Computed values

We ran DFT-PBEsol on the band of the Hf-Cl stretch of Cl bonded to Hf (one mode per cell) at the reacting site after the step HfCl4 → HfCl3* + Cl* on bare W(110) (1.1 nm² cell) (remark: such values missed their lab check in r2SCAN+rVV10; the product may have lower forms) and found that its harmonic frequency ω is 363 cm⁻¹.
We ran LAK on r²SCAN geometries on crystalline InGaZnO4 (R3m) containing 7.7×10²⁰ cm⁻³ of substitutional B on 6.25% of the Zn positions (non-SOC calculation, crystal with distinct Ga and Zn layers, ordered array of charge-neutral dopants, local symmetry C_s, undoped lattice constants from r2SCAN) (remark: the same calculation in HSE06 missed its lab check; another form is close in energy, and other methods may prefer it) and found that its calculated change in the gap between the host-like VBM and CBM on doping is -0.014 eV.